We ran GGA-PBEsol on the (010) zirconium diphosphide surface (space group Pnma) (7.0 Å thick film) (remark: doubtful) and found that its average DOS within approximately ±0.2 eV of the Fermi level is 0.287 states/eV per atom.
We ran MS2 on zinc silicon phosphide (space group P3m1) (remark: doubtful: it includes the strain energy of another functional's geometry) and found that its formation enthalpy is -0.15 eV/atom. When ZnSiP2 (I-42d) is measured, the formation enthalpy is -123.9 kJ/mol.